Calculations on Ge5Te7 in C2/m with GGA-PBEsol yield a computed band gap of 0.00 eV.

With GGA-PBEsol, we obtain for beta-Al2TiO5 in Cmcm (+1% uniaxial strain along [001]) a hole effective mass (harmonic mean over directions) of 1.048 mₑ, a strain energy per atom of 0.639 meV atom⁻¹ and a uniaxial stress (tension positive) of 2.238 GPa.

With optPBE-vdW, we obtain for Pd8Ni3Pt in P1 (+1.6% uniaxial strain along [100]) an average DOS within approximately ±0.4 eV of the Fermi level of 1.595 states/eV per atom, a degree of spin polarisation around E_F of -39.81 % and a largest on-site spin moment of 0.881 μ_B.

With MACE-MPA-0 (machine-learned potential), we obtain for Mn2Fe5Pd3 in P2/m a compression modulus of 125 GPa.

Calculations on In2Al3P4Sb in Imm2 (on the lattice of In2Al3As4Sb) with optB88-vdW yield a computed band gap of 0.45 eV.

With r²SCAN, we obtain for Rh7Sn3 in C2/m (+1.5% uniaxial strain along [010]) a length of lattice vector a of 14.21 angstrom, a b of 4.108 angstrom, a cell length c of 5.549 angstrom, a calculated density of 11.48 g/cc, a mean nearest-neighbour distance of 2.696 angstrom and a min. Sn–1NN distance of 2.623 angstrom.

Calculations on Fe2Al3Sn in Fd-3m with BEEF-vdW yield an E_form of -0.03 eV/atom.

With HSE, we obtain for Mg3Y4Fe2 in P2/m (remark: doubtful: it relaxed to a cell whose proportions differ from the given one's by over 8%) a computed band gap of 0.00 eV.

Calculations on LaScAl2O6 in Imm2 (+0.8% biaxial strain in the (001) plane) with vdW-DF yield a hole effective mass (harmonic mean over directions) of 1.181 mₑ.

With r2SCAN+rVV10, we obtain for Ti2Nb4Ni9 in Cm (remark: doubtful: it includes the strain energy of another functional's geometry) an E_form of -0.17 eV/atom.

With PET-OMat-S (machine-learned potential), we obtain for Ta3Nb2VAs3P3 in C2 (+4.5% uniaxial strain along [001]) a cell volume per atom of 16.9 Å^3/atom.

Calculations on PuI3 in P63/m with GGA-PBEsol yield a largest on-site spin moment of 5.142 μ_B.

With r2SCAN+D3(BJ), we obtain for C6Cl2N2S4 in P21/c (at 4 GPa) a longest S–X distance (X = first-shell neighbor) of 1.722 angstrom and a change in cell volume of -15.01 %.

Calculations on Fe5Al3 in Cmmm (+0.75% uniaxial strain along [001]) with BEEF-vdW (remark: doubtful) yield a cell volume per atom of 11.9 Å^3/atom.

With DFT-LDA, we obtain for TiSnPt10P2 in I4/mmm (remark: doubtful: it includes the strain energy of another functional's geometry) an E_form of -0.53 eV/atom.

With r2SCAN+SOC, we obtain for RhSn4 in P3121 (+2% biaxial strain in the (11-20) plane) an average DOS within approximately ±0.4 eV of the Fermi level of 0.305 states/eV per atom.

Calculations on V5MnFe4 in P4/mmm with PBEsol+DMFT yield a max. long-lived d moment (PM state) of 0.750 μ_B, a max. instantaneous d moment of 1.881 μ_B and a quasiparticle mass enhancement of 1.793.

Calculations on rocksalt LuBi (-1.5% uniaxial strain along [001], other dimensions held) with rev-vdW-DF2 (remark: doubtful: the pseudopotential, basis or grid may have caused an error; without LO-TO splitting) yield a highest phonon wavenumber at q = 0 (without LO–TO splitting) of 132 cm⁻¹.

Calculations on AuAg4NiSn2 in Amm2 with SevenNet-0 (machine-learned potential) yield an E_form of -0.01 eV/atom.

Calculations on Hg4Cd2SeTe5 in Cm with WC (remark: doubtful: it includes the strain energy of another functional's geometry) yield an E_form of -0.23 eV/atom.

Calculations on HfNb3In2 in P1 with r2SCAN+SOC yield an average DOS within approximately ±0.4 eV of the Fermi level of 0.730 states/eV per atom.

With PBEsol+DMFT, we obtain for TaCoGe2 in P4/nmm a max. long-lived d moment (PM state) of 0.190 μ_B, a max. instantaneous d moment of 1.403 μ_B and a quasiparticle mass enhancement of 1.243.

With GGA-PBEsol, we obtain for Bi3SbS3 in P21/m (remark: doubtful) a m_e* of 0.26 mₑ.

With SevenNet-0+D3(BJ) (machine-learned potential), we obtain for MgCdTe2 in P1 (Cm order with 58% unlike pairs) a cell volume per atom of 33.9 Å^3/atom.